Computed values

With r2SCAN + harmonic transition-state theory, we obtain for Si-O• near SiO2/Si(001) (model 3) (5.3 Å into the amorphous SiO2 from interface 1, total charge 0, reaction: O-H + H′2 → O-H′ + HH′) (remark: one path at one site in one model; the products have a lower arrangement; only H's modes are counted; no tunnelling; the same calculation in HSE06 missed its lab check) a kinetic isotope effect on the reverse rate, hydrogen over deuterium (at 125 °C) of 3.0 and a kinetic isotope effect on the reverse rate, hydrogen over deuterium (at 400 °C) of 2.5.

With r2SCAN + harmonic transition-state theory, we obtain for a vacant N site close to the coherent, pseudomorphic Al0.25Ga0.75N/GaN(0001) interface (3.5 Å into the Al0.25Ga0.75N from interface 1, the Ga face, (0001), of GaN against Al0.25Ga0.75N, total charge +1, reaction: the N vacancy + H2 → 2 H on its cations) (remark: one path at one site in one model; the H2 is bound to the site; only H's modes are counted; no tunnelling; not checked against measurements) a kinetic isotope effect on the reverse rate, hydrogen over deuterium (at 125 °C) of 1.7 and a kinetic isotope effect on the reverse rate, hydrogen over deuterium (at 400 °C) of 1.5.

With r2SCAN + harmonic transition-state theory, we obtain for a Si dangling bond (backed by three Si, a centre of the Pb family) near the interface of SiO2 on Si0.75Ge0.25(110) strained to Si (0.9 Å into the Si0.75Ge0.25 from interface 1, total charge 0, reaction: Si• + H2S → Si-SH + H) (remark: one path at one site in one model; the bonds that change differ from those named; the released atom ends up bonded, not free; the products have a lower arrangement; only H's modes are counted, with one too many at the saddle; no tunnelling; not checked against measurements) a kinetic isotope effect on the reverse rate, hydrogen over deuterium (at 125 °C) of 1.9 and a kinetic isotope effect on the reverse rate, hydrogen over deuterium (at 400 °C) of 1.3.

With r2SCAN + harmonic transition-state theory, we obtain for an In dangling bond (backed by two P and one O) near the interface of Al2O3 on In-terminated InP(001) (0.4 Å into the InP from interface 2, the lower cation-terminated (001) face of InP against Al2O3, total charge +1, reaction: In-H + H in a bond of the channel → bare In + H2) (remark: one path at one site in one model; the bonds that change differ from those named; only H's modes are counted; no tunnelling; not checked against measurements) a kinetic isotope effect on the reverse rate, hydrogen over deuterium (at 125 °C) of 4.3 and a kinetic isotope effect on the reverse rate, hydrogen over deuterium (at 400 °C) of 2.7.

Calculations on the •Si≡O3 defect near the interface of SiO2 on Si-strained Si0.5Ge0.5(001) (3.6 Å into the amorphous SiO2 from interface 2, total charge 0, reaction: Si• + NH3 → Si-NH2 + H) with r2SCAN + harmonic transition-state theory (remark: one path at one site in one model; the bonds that change differ from those named; an end point may not be fully relaxed; more than one step, with one saddle converged; the products have a lower arrangement; only H's modes are counted; no tunnelling; not checked against measurements) yield a kinetic isotope effect on the reverse rate, hydrogen over deuterium (at 125 °C) of 1.2 and a kinetic isotope effect on the reverse rate, hydrogen over deuterium (at 400 °C) of 1.3.

With r2SCAN + harmonic transition-state theory, we obtain for an O vacancy in the interface region of SiO2 on relaxed Si0.25Ge0.75(001) (1.4 Å into the amorphous SiO2 from interface 1, total charge 0, reaction: Si-Si + H2 → Si-H + H-Si) (remark: one path at one site in one model; the products have a lower arrangement; only H's modes are counted; no tunnelling; not checked against measurements) a kinetic isotope effect on the reverse rate, hydrogen over deuterium (at 125 °C) of 2.6 and a kinetic isotope effect on the reverse rate, hydrogen over deuterium (at 400 °C) of 1.9.